Formula; Space group; System; Theory; Remark; Result; observed
ordered Ba0.8Sr0.2Te; I4/mmm; -; BLYP; doubtful; electron effective mass 0.40 mₑ; -
Y2S; P4/nmm; -; LAK; -; V/N 26.6 Å^3/atom; -
BaHOBr; P63mc; -; LAK; -; V/N 24.1 Å^3/atom; -
LaNi2As2; Fmmm; -; HISS+SOC; -; V/N 16.7 Å^3/atom; -
Co7In; Fm-3m; -; TM; -; formation energy per atom 0.16 eV per atom; -
ScInC; R-3m; -; r2SCAN; -; formation energy per atom 0.01 eV per atom; -
SrZnSi; P63/mmc; -; BEEF-vdW; -; density of states within about 0.2 eV of the Fermi energy 0.199 states/eV per atom; -
anatase-type TaNO; -; +1.5% biaxial (001) strain at constant perpendicular cell length; B3LYP; -; computed bandgap energy 2.49 eV; unstrained TaNO (P21/c): band gap = 2.4 eV
KTiF2Cl2; P4/mmm; -; r2SCAN; without LO-TO splitting; highest-frequency Γ mode without LO–TO splitting 510 cm-1; -
Sr2CuSi; R3m; -; PBEsol; -; formation energy per atom -0.32 eV per atom; -
Al6PAs5; P-4m2; under an applied pressure of 1 GPa; r2SCAN; -; computed bandgap energy 1.70 eV; -
Rb3CuI2; Immm; (001) plane strained biaxially by +1%; DD-RSH-CAM; -; computed min. direct gap 3.825 eV; -